DFT results

triclinic SnZrI<sub>4</sub>Cl<sub>2</sub> (P-1) was studied in DFT-PBEsol, where its bulk modulus B equals 13 GPa.